Task: estimate the r2SCAN+rVV10 shifted to the HSE06 gap result for BaSrAgBi (#216).
Answer: absorption coefficient at 589 nm from direct transitions 23 per μm and theoretical maximum power conversion efficiency of a 0.5 μm thick solar cell from direct absorption 1.8 %